Simulation summary

Q: What does r2SCAN meta-GGA give for a (0 1 0) slab of MoNbN3 (space group Cmcm)?
A: The surface energy is 1.64 J/m².

Q: What does r2SCAN meta-GGA give for MnFe4Hg (space group Cmcm)?
A: The density is 9.38 g/cm³, the energy above competing phases is 32 meV/atom, the cohesive energy is 3.69 eV/atom and the states at Fermi level is 0.67 per eV per atom.